Compound, System, Method, Remark, Mean initial-state O 1s binding-energy shift (relative to the same atoms without the defect) [eV]
InGaZnO₄ in the amorphous state, "10 O atoms (those within 4 Å of the defect) at interstitial H (charge -1; as H on metal; nearest metals Zn at 1.7 Å, Zn at 1.7 Å, In at 2.6 Å, Ga at 3.3 Å and Zn at 3.3 Å)", r2SCAN, "not checked against measurements; a learned potential made the glass; usually not the lowest form at this charge; without the cell's charged background, about 0.2 eV higher per unit of positive charge", -0.08